Calculated properties

Within HSE06//r²SCAN+rVV10, the removal of one surface atom as SiCl2(g) on H-terminated Si(100)-(2×1), one H per dimer atom, after substituting Cl for 3.4 H per nm² (cell area 1.18 nm²) (remark: not checked against measurements; an upper bound) is found to have a lowest-energy removal cost among the sites examined, any ligands taken off the surface of 5.36 eV.
Within RPBE//r²SCAN+rVV10, the removal of one surface atom as AlBr3(g) on Br-adsorbed Al(111) (θ = 4.8 Br/nm², initially adsorbate-free surface) (cell area 0.83 nm²) (remark: not checked against measurements; a rebuilt layer, which a real surface needn't reach; an upper bound) is found to have a lowest-energy removal cost among the sites examined, any ligands taken off the surface of 0.34 eV.
The removal of one surface atom as MoBr5(g) on Br-adsorbed Mo(110) (θ = 7.2 Br/nm², initially adsorbate-free surface) (cell area 0.84 nm²) was studied in RPBE//r²SCAN+rVV10 (remark: not checked against measurements; an upper bound), where its lowest-energy removal cost among the sites examined, any ligands taken off the surface equals 8.23 eV.
Within HSE06//r²SCAN+rVV10, the removal of one surface atom as NH3(g) on AlN(10-10), with one OH on each top Al and one H on each top N, after adsorbing 4.3 HCl per nm² (cell area 0.93 nm²) (remark: not checked against measurements; a rebuilt layer, which a real surface needn't reach; an upper bound; the starting surface has a lower form) is found to have a lowest-energy removal cost among the sites examined, any ligands taken off the surface of 2.10 eV.